{"formula": "Ba1 Ge2 Mg2", "sg": "I4/mmm", "xc": "LDA", "formation energy [eV per atom]": -0.5}